Computed values

crystal & system & functional & remark & lowest-formation-energy charge state with the Fermi level at the valence band edge of 4H-SiC [e] & defect charge state with the Fermi level at the conduction band edge of 4H-SiC [e] \\
\hline
Sb on Si's site with added H near the interface of nitrided SiO2 on the polar faces of 4H-SiC & 3.1 Å into the 4H-SiC from interface 1, the Si face, (0001), of 4H-SiC against nitrided SiO2 & HISS & one site in one model; shallow levels aren't counted; its depth differs with its charge & 2 & 0.00 \\